Calculated properties

low-density amorphous InGaZnO$_{4}$ (4.75 g/cm³), In atom (bonded to 4 O; 3.34 Å from the defect) at an O vacancy holding one H (charge +1; as H on metal; the missing O was bonded to 1 In, 1 Ga and 2 Zn; nearest metals Zn at 1.7 Å, Zn at 1.9 Å, Ga at 2.2 Å, In at 2.5 Å and Zn at 3.1 Å)
functional: HSE06 on r2SCAN geometries
remark: such values missed their lab check, which had only other elements; a learned potential made the glass
quadrupole coupling C_Q of ¹¹⁵In: -430 MHz